Calculated properties

Formula, Symmetry, Theory, Result
Nb₃Si₅As, "C2, no. 5", r²SCAN, minimum optical phonon frequency ω_min at the Γ point (imaginary modes negative) 146.5 cm⁻¹
NiAu₂AgIn, "P3m1, no. 156", GGA-PBEsol, minimum optical phonon frequency ω_min at the Γ point (imaginary modes negative) 64.51 cm⁻¹
CsK3H4, I4/mmm, GGA-PBEsol, minimum optical phonon frequency ω_min at the Γ point (imaginary modes negative) 57.14 cm⁻¹; mean electronic dielectric constant ε∞ 2.984; static refractive index n(0) averaged over directions 1.728; optical birefringence (extraordinary minus ordinary) -0.007
TlAsSe2, R3m, DFT-LDA, minimum optical phonon frequency ω_min at the Γ point (imaginary modes negative) 52.65 cm⁻¹